With rev-vdW-DF2, we obtain for Al(N(CH3)2)2(dmap) adsorbed on Al/Ni-terminated NiAl(110) (dmap: 1-dimethylamino-2-propoxide) a longest C–N bond in the adsorbed species of 1.50 angstrom and a longest Al–N bond in the adsorbed species of 1.98 angstrom.